Computed values

La5Bi3Br [P63/mcm] was studied in r2SCAN+rVV10, where its net magnetic moment μ equals 0.00 μB per atom.

Within r2SCAN+rVV10, Tl3Ce3HfS8 [R-3m] is found to have a net magnetic moment μ of 0.00 μB per atom.

Within r2SCAN+U+rVV10, CsCdVCl6 [C2] is found to have a net magnetic moment μ of 0.00 μB per atom.

Within r2SCAN+U+rVV10, NaAg2MnBr6 [R3] is found to have a net magnetic moment μ of 0.46 μB per atom.